PET-OMat-S (machine-learned potential) gives Ag1 In1 Sr1 in C2/m a formation energy per atom of -0.4 eV/atom.
PET-OMAD-S (machine-learned potential) gives GaPSSe3 in P1 a bulk modulus K of 20 GPa.